Computed values

PBEsol gives cubic Au(111) surface in Im-3m, cubic (13.1 Å slab) a nearest-neighbor distance averaged over all atoms of 2.736 Å, a z_max − z_min of the slab's atomic positions of 11.71 Å and a closest atom–atom distance of 2.680 Å.
PBEsol gives the (001) surface of monoclinic LaTaO4 in P21/c (11.5 Å film) a nearest-neighbor distance averaged over all atoms of 1.989 Å, a z_max − z_min of the slab's atomic positions of 10.73 Å and a closest atom–atom distance of 1.846 Å.
PBE gives rhombohedral InGaZnO4(11-20) surface in R3m, rhombohedral (5.0 Å slab) a nearest-neighbor distance averaged over all atoms of 1.953 Å, a z_max − z_min of the slab's atomic positions of 3.595 Å and a closest atom–atom distance of 1.854 Å.
r2SCAN predicts that rhombohedral CuZnSTe(11-20) surface in R3m, rhombohedral (3.8 Å slab) has a nearest-neighbor distance averaged over all atoms of 2.254 Å, a z_max − z_min of the slab's atomic positions of 2.384 Å and a closest atom–atom distance of 2.179 Å.
PBE gives rhombohedral ScTiCN(11-20) surface in R3m, rhombohedral (4.7 Å slab) a nearest-neighbor distance averaged over all atoms of 2.060 Å, a z_max − z_min of the slab's atomic positions of 3.256 Å and a closest atom–atom distance of 2.021 Å.
PBE predicts that orthorhombic WRuO4(100) surface in Cmmm, orthorhombic (13.6 Å slab) has a nearest-neighbor distance averaged over all atoms of 1.929 Å, a z_max − z_min of the slab's atomic positions of 13.50 Å and a closest atom–atom distance of 1.802 Å.
PBEsol gives trigonal InGaP2(11-20) surface in P3m1, trigonal (6.0 Å slab) a nearest-neighbor distance averaged over all atoms of 2.380 Å, a z_max − z_min of the slab's atomic positions of 4.547 Å and a closest atom–atom distance of 2.302 Å.
PBE gives hexagonal HfN(10-10) surface in P6_3/mmc, hexagonal (10.9 Å slab) a nearest-neighbor distance averaged over all atoms of 2.231 Å, a z_max − z_min of the slab's atomic positions of 9.588 Å and a closest atom–atom distance of 2.185 Å.
PBEsol predicts that a (010) slab of rammelsbergite (NiAs2) in Pnnm, orthorhombic (8.6 Å slab) has a nearest-neighbor distance averaged over all atoms of 2.301 Å, a z_max − z_min of the slab's atomic positions of 7.246 Å and a closest atom–atom distance of 2.265 Å.
PBEsol gives D1a WNi4(110) surface (12.0 Å slab) a nearest-neighbor distance averaged over all atoms of 2.470 Å, a z_max − z_min of the slab's atomic positions of 11.01 Å and a closest atom–atom distance of 2.445 Å.
PBEsol predicts that orthorhombic Pb2O3(010) surface in Cmcm, orthorhombic (5.5 Å slab) has a nearest-neighbor distance averaged over all atoms of 2.205 Å, a z_max − z_min of the slab's atomic positions of 4.755 Å and a closest atom–atom distance of 2.183 Å.
PBE+D3(BJ) gives a freestanding sheet of monoclinic MoReS4 in Pm, monoclinic (1 monolayer) a nearest-neighbor distance averaged over all atoms of 2.389 Å, an out-of-plane distance between the outermost atoms of 3.310 Å, a lattice parameter a of 3.097 Å and a b-axis lattice constant of 5.488 Å.
r2SCAN predicts that zircon-type ThGeO4(110) surface (12.8 Å slab) has a nearest-neighbor distance averaged over all atoms of 1.855 Å, a z_max − z_min of the slab's atomic positions of 12.18 Å and a closest atom–atom distance of 1.750 Å.
PBE gives the (100) surface of CoCuGe2 in Pmn21 (3.5 Å film) a nearest-neighbor distance averaged over all atoms of 2.390 Å, a z_max − z_min of the slab's atomic positions of 2.599 Å and a closest atom–atom distance of 2.390 Å.
PBEsol predicts that monoclinic Ge2BiSbTe5(010) surface in Cm, monoclinic (6.1 Å slab) has a nearest-neighbor distance averaged over all atoms of 2.760 Å, a z_max − z_min of the slab's atomic positions of 3.649 Å and a closest atom–atom distance of 2.698 Å.
PBE predicts that tetragonal NbTiO4(100) surface in I-4m2, tetragonal (7.9 Å slab) has a nearest-neighbor distance averaged over all atoms of 1.886 Å, a z_max − z_min of the slab's atomic positions of 6.252 Å and a closest atom–atom distance of 1.807 Å.
r2SCAN gives orthorhombic TiGeO4(010) surface in Cmmm, orthorhombic (12.9 Å slab) a nearest-neighbor distance averaged over all atoms of 1.864 Å, a z_max − z_min of the slab's atomic positions of 12.33 Å and a closest atom–atom distance of 1.797 Å.
PBE gives a (010)-cut slab of BeNi3Al2 (thickness ≈ 12 Å, indexed as {110} in the underlying cubic cell, Ga substituted for the outermost Al) a nearest-neighbor distance averaged over all atoms of 2.358 Å, an out-of-plane distance between the outermost atoms of 10.30 Å and a first-neighbor distance from a substitutional site to the film's host atoms of 2.471 Å.
PBE+D3(BJ) predicts that a freestanding sheet of rhombohedral InGaSe2 in R3m, rhombohedral (3-layer) has a nearest-neighbor distance averaged over all atoms of 2.571 Å, an out-of-plane distance between the outermost atoms of 21.42 Å and an avg. interlayer spacing of 8.148 Å.
PBEsol predicts that a (010)-cut slab of TaNb (thickness ≈ 14 Å, indexed as {110} in the underlying cubic cell, Ti substituted for the outermost Nb) has a nearest-neighbor distance averaged over all atoms of 2.760 Å, an out-of-plane distance between the outermost atoms of 11.36 Å and a first-neighbor distance from a substitutional site to the film's host atoms of 2.732 Å.
PBE predicts that CuPt-ordered InGaSb2(11-20) surface (9.1 Å slab) has a nearest-neighbor distance averaged over all atoms of 2.731 Å, a z_max − z_min of the slab's atomic positions of 7.750 Å and a closest atom–atom distance of 2.676 Å.
PBE gives the (010) surface of Mg4SeTe3 in Cm (9.0 Å film) a nearest-neighbor distance averaged over all atoms of 2.666 Å, a z_max − z_min of the slab's atomic positions of 7.411 Å and a closest atom–atom distance of 2.517 Å.
PBE predicts that the (100) surface of CoGa3 in P42/mnm (9.4 Å film) has a nearest-neighbor distance averaged over all atoms of 2.383 Å, a z_max − z_min of the slab's atomic positions of 8.179 Å and a closest atom–atom distance of 2.318 Å.
PBEsol gives hexagonal Co3Ge2(11-20) surface in P-6m2, hexagonal (7.8 Å slab) a nearest-neighbor distance averaged over all atoms of 2.331 Å, a z_max − z_min of the slab's atomic positions of 6.102 Å and a closest atom–atom distance of 2.221 Å.